Simulation summary

hexagonal Zr5Pb3O (zirconium lead oxide) in P6_3/mcm by DFT-r2SCAN => shear modulus 49 GPa, Young's modulus 128 GPa
orthorhombic Ag2BaS4Si in I222 by DFT-r2SCAN => shear modulus 18 GPa, Young's modulus 49 GPa
GdAuTe2 in P3m1 by DFT-r2SCAN => shear modulus 16 GPa, Young's modulus 44 GPa
stetindite (cerium(IV) silicate) by DFT-r2SCAN => shear modulus 62 GPa, Young's modulus 165 GPa